{"compound": "orthorhombic B₄Ba₄CaLiO₂₈Si₈", "space_group": "Fmm2", "system": "(011) facet", "method": "DFT (PBEsol)", "surface energy [J/m²]": 0.82}
{"compound": "orthorhombic As₂Ba₂Cd", "space_group": "Cmc2₁", "method": "r2SCAN+rVV10", "shear modulus [GPa]": 23, "Young's modulus [GPa]": 58}
{"compound": "cubic CoFe₇", "space_group": "Im3̄m", "system": "Heᵢ defect", "method": "r2SCAN meta-GGA", "binding energy of one added He atom [eV]": -4.31, "volume that one added He atom takes up [Å³]": 5.5, "change of the cell's net moment with one He atom added [μB]": 0.21}
{"compound": "monoclinic BRbSe₃", "space_group": "P2₁/c", "method": "r2SCAN meta-GGA", "density [g/cm³]": 4.00, "energy above competing phases [meV/atom]": -1, "cohesive energy [eV/atom]": 3.57}
{"compound": "tetragonal BaMg₄Si₂", "space_group": "P4₂/mnm", "method": "r2SCAN meta-GGA", "density [g/cm³]": 2.90, "energy above competing phases [meV/atom]": 54, "cohesive energy [eV/atom]": 2.85, "states at Fermi level [per eV per atom]": 0.35}
{"compound": "tetragonal ordered InAs₀.₅P₀.₅", "space_group": "P4̄m2", "system": "Niᵢ defect", "method": "the study of a defect (r2SCAN+rVV10, against HSE06's band edges)", "defect's formation energy in mid-gap, under the growth that favours it [eV]": 1.79, "interstitial's formation energy in mid-gap, from its element [eV]": 1.28}
{"compound": "orthorhombic CuPdY", "space_group": "Cmcm", "system": "(130) facet", "method": "r2SCAN meta-GGA", "adsorption energy of H by r2SCAN [eV]": -0.53, "adsorption energy of CO by r2SCAN [eV]": -1.26, "adsorption energy of H less that of CO by r2SCAN [eV]": 0.73}
{"compound": "orthorhombic GaGe₃Ti₂", "space_group": "Amm2", "system": "(111) facet", "method": "r2SCAN meta-GGA", "surface energy [J/m²]": 1.39}
{"compound": "monoclinic O₄SnZr", "space_group": "P2/c", "system": "(111̄) facet", "method": "r2SCAN+rVV10", "surface energy [J/m²]": 1.54}
{"compound": "trigonal Ir₂O₆Sn", "space_group": "P3̄1m", "system": "(101̄2) facet", "method": "r2SCAN+rVV10", "surface energy [J/m²]": 1.58}
{"compound": "tetragonal Ba₅O₂Sb₂", "space_group": "P4/mmm", "method": "r2SCAN meta-GGA", "volume [Å³ per atom]": 33.7}
{"compound": "monoclinic KP₂SbSe₆", "space_group": "P2₁", "method": "r2SCAN+rVV10", "shear modulus [GPa]": 10, "Young's modulus [GPa]": 25}
{"compound": "Y6SbSe4", "space_group": "Cmcm", "method": "r2SCAN+rVV10", "shear modulus [GPa]": 39, "Young's modulus [GPa]": 100}
{"compound": "monoclinic Hf₅N₆Y", "space_group": "C2/m", "method": "r2SCAN meta-GGA", "formation energy [eV per atom]": -1.92}
{"compound": "BaRh2Bi2", "space_group": "P21/m", "method": "r2SCAN+rVV10", "volume [Å³ per atom]": 24.7}
{"compound": "hexagonal ScSnZr", "space_group": "P6₃/mmc", "system": "(112̄0) facet", "method": "r2SCAN meta-GGA", "surface energy [J/m²]": 1.25}
{"compound": "Zr3N", "space_group": "R-3c", "system": "(11-23) surface", "method": "r2SCAN meta-GGA", "surface energy [J/m²]": 1.84}
{"compound": "BeTi8Sn7F48", "space_group": "Fm-3m", "method": "PBE0", "density [g/cm³]": 3.01, "energy above competing phases [meV/atom]": 65}
{"compound": "Li2ScIn2", "space_group": "R-3m", "method": "r2SCAN meta-GGA", "density [g/cm³]": 4.51, "energy above competing phases [meV/atom]": 139, "cohesive energy [eV/atom]": 2.69, "states at Fermi level [per eV per atom]": 0.53}
{"compound": "thoreaulite (O₆SnTa₂)", "method": "an optimally tuned hybrid (PBE-based)", "tuned share of exact exchange at short range [%]": 41.0, "spread of the Wannier function that it's tuned on [Å²]": 2.20}
{"compound": "Ge5Te6", "space_group": "C2/m", "method": "r2SCAN meta-GGA", "density [g/cm³]": 6.08, "energy above competing phases [meV/atom]": 71, "cohesive energy [eV/atom]": 2.99, "states at Fermi level [per eV per atom]": 0.48}
{"compound": "cubic AcTe", "space_group": "Fm3̄m", "system": "(210) facet", "method": "DFT-LDA", "surface energy [J/m²]": 0.76}
{"compound": "tetragonal CaCs₂H₄", "space_group": "I4/mmm", "method": "r2SCAN+U ΔSCF, scaled to measurement", "estimated energy of Ce³⁺'s lowest 4f-5d absorption [eV]": 2.30}
{"compound": "BaPbTi2O6", "space_group": "Amm2", "system": "(011) surface", "method": "r2SCAN meta-GGA", "remark": "may be polar", "surface energy [J/m²]": 1.13}
{"compound": "orthorhombic trinickel diborate", "space_group": "Pnnm", "system": "V_O× defect, O-rich chemical potentials", "method": "r2SCAN meta-GGA", "formation energy [eV]": 5.68}
{"compound": "hexagonal Ga₃Nb₂Ti₃", "space_group": "P6₃/mcm", "method": "r2SCAN meta-GGA", "calculated band gap [eV]": 0.00}
{"compound": "Sc2Co5B4", "space_group": "Pbam", "system": "(100) surface", "method": "r2SCAN meta-GGA", "surface energy [J/m²]": 2.23}
{"compound": "tetragonal Al₂ScSi", "space_group": "P4/mmm", "system": "(113) facet", "method": "r2SCAN meta-GGA", "work function [eV]": 3.84}
{"compound": "triclinic Bi₂La₄O₉", "space_group": "P1", "method": "r2SCAN meta-GGA", "density [g/cm³]": 6.22, "energy above competing phases [meV/atom]": 96, "cohesive energy [eV/atom]": 5.88}
{"compound": "ScMg15Cu16As16", "space_group": "Pm", "system": "no spin", "method": "r2SCAN meta-GGA", "volume [Å³ per atom]": 16.3}
{"compound": "Ni2Zn3Si", "space_group": "Fd-3m", "method": "r2SCAN meta-GGA", "shear modulus [GPa]": 72, "Young's modulus [GPa]": 186}
{"compound": "tetragonal Al₂GeTe", "space_group": "I4̄2d", "method": "r2SCAN meta-GGA", "shear modulus [GPa]": 33, "Young's modulus [GPa]": 82}